DFT results

HfTi2Ir in Immm was studied in r²SCAN, where its calculated E_gap equals 0.00 eV.
Within r²SCAN, Ti₄CAs₂P in P3̄m1, no. 164 is found to have an incompressibility of 157 GPa.
Ti₃Fe₂Pd₂As₄ in Pm, no. 6 was studied in r²SCAN, where its density of states at the Fermi level equals 0.23 per eV per atom.
Within r²SCAN, Ba₂Cu₃O₄Cl₂ in I4/mmm, no. 139 is found to have an O local moment of 0.08 Bohr magnetons.
Zr₄MnPd in P4/mcc, no. 124 was studied in r²SCAN, where its Vzz(Zr) equals -6.22 ×10²¹ V/m², its quadrupole asymmetry parameter for zirconium equals 0.72, its unsigned quadrupole coupling constant (QCC) of Zr equals 26.5 MHz, its Zr NQR frequency ν_NQR (highest line) equals 7.33 MHz, its Vzz(Mn) equals -1.64 ×10²¹ V/m² and its quadrupole asymmetry parameter for manganese equals 0.00.
Within r²SCAN, Pt₄Ag in I4/mmm, no. 139 is found to have an E_f of 0.01 eV per atom.
KAgSe in P4/nmm, no. 129 was studied in r²SCAN+rVV10, where its average electron effective mass equals 0.20 mₑ.
cubic perovskite CsPbCl₃ was studied in r²SCAN+rVV10, where its distance between the nearest lead and chlorine atoms equals 2.81 Å and its distance between the nearest cesium and chlorine atoms equals 3.98 Å.